Computed values

DFT (r2SCAN) predicts that interstitial B in a stack of amorphous Al2O3 between Ru(0001) electrodes (1.5 Å from the electrode's outer plane at interface 1, 10.5×10¹³ per cm²) (remark: one site in one model; not checked against measurements) has a formation energy at the electrode's Fermi level (against α-rhombohedral B) of -1.10 eV.
HISS gives the Zr-Zr pair (Zr<sub>Si</sub>–Zr<sub>Si</sub>) in α-quartz silicon(IV) oxide (μ<sub>tot</sub>(q = +1) = 1 μB, μ<sub>tot</sub>(q = 0) = 0 μB) (remark: it has rearranged away from the named sites; the pair isn't bound at some charges; such values missed their lab check) a Franck–Condon shift d<sub>FC</sub> in charge state 0, from the geometry of charge state +1 of 2.33 eV.
r2SCAN+rVV10//rev-vdW-DF2 gives the reaction cyclo[CCCHCHCH]* → CCHCHCHC* on Mo(110) precovered with 10.7 O per nm² (in-plane cell area 1.12 nm²) (remark: the same calculation in rev-vdW-DF2 missed its lab check on clean surfaces' barriers; the layer has a lower arrangement that the search missed) an activation barrier relative to the adsorbed reactant of 0.77 eV and a transition-state energy relative to that on the clean surface, both referenced to the gas phase of 1.09 eV.
HSE06 on r2SCAN geometries predicts that an O atom (neighbours Ga at 1.86 Å (which has 3 O), Ga at 1.87 Å (4 O), In at 2.18 Å (5 O); 2.92 Å from the defect) at an O vacancy with one H 2.3 Å away (charge 0; as H on metal; the missing O was bonded to 2 Ga and 1 Zn; the metals nearest to the vacant site are Ga at 1.6 Å, Zn at 2.6 Å, Ga at 2.9 Å, Zn at 3.4 Å and Ga at 3.4 Å) in amorphous In-Ga-Zn oxide (In:Ga:Zn = 2:3:1) (remark: not checked against measurements; a learned potential made the glass; this form is never the stable one in HSE06) has an oxygen-17 isotropic hyperfine coupling (HFC) of -85.0 MHz, a principal value of A(¹⁷O) with the smallest magnitude of -74.0 MHz, a principal ¹⁷O hyperfine coupling constant of intermediate magnitude of -75.0 MHz and a largest-magnitude ¹⁷O A-tensor principal component of -107 MHz.
optB86b-vdW on r2SCAN geometries predicts that a Mg substitutional on Ta in tantalum heminitride [P-31m, trigonal] (remark: not checked against measurements) has a Mg impurity formation energy, referenced to bulk Mg and bulk Ta of 1.08 eV.
r2SCAN+rVV10 on r2SCAN geometries predicts that Ru interstitial in a-SrTiO<sub>3</sub> (in charge state +1, E<sub>F</sub> = (E<sub>VBM</sub> + E<sub>CBM</sub>)/2, averaged over the most favourable site per cell) (remark: not checked against measurements; a learned potential made the glass) has a heat of solution relative to bulk Ru of 1.86 eV and a solution energy relative to an isolated Ru atom of -4.81 eV.
r2SCAN+rVV10 gives one triplet O2 molecule in silicon-rich hydrogenated amorphous silicon nitride (SiN:H) with 13% H (modelled as Si52N56H16) (at one cell's lowest site, centred 2.36 Å from the nearest atom of the undisturbed glass, closest contact O to H 2.46 Å, at rest) (remark: the glass is a bond-switching model; the search can miss sites where the gas takes an electron or reacts) a Bader charge q<sub>mol</sub> of the molecule of -0.08 e, a molecular spin moment ratio μ<sub>mol</sub>/μ<sub>free</sub> of 0.97, an intramolecular bond distance of 1.229 Å, a max. glass-atom displacement of 0.14 Å and an E<sub>strain</sub> (glass) of 0.02 eV.
HSE06 on r2SCAN+rVV10 geometries predicts that a vacuum-separated HfO<sub>2</sub> (001) slab containing 6 cation planes and constructed from the non-centrosymmetric orthorhombic structure (space group Pca2_1) (bulk P ∥ c, 2 H<sub>2</sub>O/face taken up in a 26 Å² cell, P+ and P− faces as cut) (remark: not checked against measurements; the film left that phase as it relaxed, and what it became depends on the search; sensitive to the arrangement of H) has a vacuum-level shift on going from the negatively to the positively polarised face of -0.46 eV.
harmonic transition-state theory on optB88-vdW//rev-vdW-DF2 predicts that bond scission in HCN* yielding CN* + H* on Si-terminated HfSi(210) (axes chosen so that b < c < a) (remark: the same calculation in rev-vdW-DF2 missed its lab check on barriers) has a base-10 logarithm of the forward reaction rate constant in s⁻¹ at 200 °C of 6.1, a base-10 logarithm of the forward reaction rate constant in s⁻¹ at 300 °C of 7.5, a base-10 logarithm of the forward reaction rate constant in s⁻¹ at 400 °C of 8.4, a base-10 logarithm of the per-site reverse rate constant in s⁻¹ at 300 °C and unit coverages of 7.4 and a log10 of the reaction probability per incident gas molecule at 300 °C of 0.0.
LDA on r2SCAN+rVV10 geometries predicts that a shorted capacitor of polar (Pca21) Hf0.5Zr0.5O2 (111) between Rh(111) electrodes (6 cation planes thick, ordered alloy, fcc Rh strained to fit the film, abrupt single-domain model, polarization counted from cubic fluorite, with 1/2 F added for each outermost cation at its top interface, polarized away from the top interface) (remark: not checked against measurements) has a top-interface n-type SBH change from its stoichiometric value of 0.05 eV.
r2SCAN ΔSCF on r2SCAN+rVV10 geometries gives an Al atom (in AlBr; bonded to Br, and to 3 O of the surface) of the adsorbed product of the step O-H* + O-AlBr2* → (O)2AlBr* + HBr (earlier: AlBr3 monomer binds at O-H and loses Br as HBr) on hydroxylated α-Al<sub>2</sub>O<sub>3</sub>(0001) slab carrying 15.3 bridging OH groups per square nanometer of surface (surface coverage 0.73 nm⁻²) (remark: its lab check passed, but had no case like this; the product may have lower forms) an Al 2p3/2 binding energy shift relative to the substrate peak of 0.36 eV, an initial-state part of BE(Al 2p3/2) − BE(substrate Al 2p3/2) of 0.12 eV and a final-state relaxation term in BE(Al 2p3/2) − BE(substrate Al 2p3/2) of 0.24 eV.
rev-vdW-DF2 predicts that AlI adsorbed on Al/Cu-terminated θ-CuAl2(101) has a shortest Al-Cu distance (adsorbate Al, surface Cu) of 2.52 Å, a shortest Al(adsorbate)–Al(surface) bond length of 2.74 Å and an Al–I bond length in the adsorbate of 2.53 Å.